First-principles data

Crystal & Symmetry & System & Method & Result \\
\hline
tetragonal Be3 Se2 Te1 & I$\bar{4}$m2 & - & r2SCAN & ε$_{elec}$ from r2SCAN 6.08 \\
K2Ge2SiO7 & P21 & - & r2SCAN+rVV10 & average volume per atom 15 Å3/atom \\
Sr3GeO5 & Pa-3 & - & PBEsol & average volume per atom 15 Å3/atom \\
cubic Ir1 Mg1 Nb1 Zn1 & F$\bar{4}$3m & - & r2SCAN & bulk modulus B$_{0}$ 172 GPa \\
hexagonal Cd15 In3 N19 Zr36 & P$\bar{6}$m2 & neutral N-site vacancy & r2SCAN & change in total supercell magnetisation on introducing a vacancy 0.00 μ_B \\
orthorhombic Al2 O6 Te1 & Pbcn & - & r2SCAN & ε$_{elec}$ from r2SCAN 3.59 \\
ScNbF7 & P42nm & - & BEEF-vdW & average volume per atom 14 Å3/atom \\
monoclinic Ba1 Sb2 Te4 & C2/m & neutral Sb-site vacancy & r2SCAN+rVV10 & change in total supercell magnetisation on introducing a vacancy 1 μ_B \\